Simulation summary

Calculations on AgAu10Ga2 [Fmmm, orthorhombic] with r2SCAN yield a resistivity times mean free path along worst axis of 21.7 ×10⁻¹⁶ Ω m².